Computed values

## ZrCoSi2 (Immm), hafnium-on-zirconium substitution (Hf_Zr) (14-fold site), 1 out of 8
PBEsol results
remark: doubtful: it relaxed to a cell whose proportions differ from the given one's by over 8%
density of states within about 0.4 eV of the Fermi level: 0.376 states/eV per atom

## Sc2Cu2Sn(1 0 0) surface (P4/mbm), 10.6-Å-thick slab
PBEsol results
work function: 3.55 eV

## CsCl-type RhIn, tin-on-indium substitution (Sn_In), 1 out of 16
PBEsol results
density of states within about 0.4 eV of the Fermi level: 0.536 states/eV per atom

## Mn2Pt9Sn (P4/mmm), titanium-on-manganese substitution (Ti_Mn), 1 out of 4
r2SCAN results
density of states within about 0.4 eV of the Fermi level: 0.611 states/eV per atom
spin polarisation near the Fermi level: 14.84 %
net spin moment of the cell: 14.81 μB
largest spin moment on one atom: 4.234 μB

## Nb2V2CN3 (P3m1)
r2SCAN results
lattice constant a: 2.906 Å
lattice constant c: 10.64 Å
density: 7.289 g/cm³
mean distance to the nearest neighbour: 2.108 Å
shortest distance between two atoms: 2.061 Å

## Y3Ge2(1 0 0) surface (P4/mbm), 3.8-Å-thick slab
HISS results
calculated band gap: 0.00 eV

## TaWMo2 (Immm), (010) surface, 4.5 Å film
PBEsol results
work function: 4.61 eV

## MoP2 (Cmc21), (100) surface, 4.7 Å film
r²SCAN+rVV10 results
work function: 4.41 eV

## LaRuIn5 (P4/mmm), neutral lanthanum-site vacancy (V_La), 28 atoms per supercell, pure elements as reference
PET-OMat-S (machine-learned potential) results
defect formation energy: 2.89 eV

## Ta4Ru (C2/m)
PBEsol results
density of states within about 0.4 eV of the Fermi level: 0.653 states/eV per atom

## MgSc4Ag5(1 1 0) surface (P4/mmm), 9.4-Å-thick slab
LDA results
density of states within about 0.2 eV of the Fermi level: 0.942 states/eV per atom

## Ga5AlN6 (C222)
r2SCAN results
lattice constant a: 4.477 Å
lattice constant b: 13.43 Å
lattice constant c: 4.476 Å